Simulation summary

1. diamond cubic silicon (Fd3̄m), N–Ge complex (N_Si–Ge_Si), charge 0, spin 1/2, about C3v symmetry, nucleus: Si with 4 Si at 2.35 to 2.36 Å, 5.86 Å from the atom with the most spin, mean of 3 alike: PBEsol on HSE06 geometries (remark: sensitive to the k-mesh) Voronoi spin population of the atom 0.018 electrons